Zr4Se4TeS3, sheet by DFT-PBEsol (remark: doubtful: the cell and its end members may not have kept one structure) -> mixing enthalpy ΔH_mix with respect to ZrSeTe and ZrSeS in the same 2D structure 5.324 meV per atom